DFT results

crystal; symmetry; functional; ΔH_f [eV/atom]
Mg2ZnCd3Se2Te4; C2; PBEsol; -0.6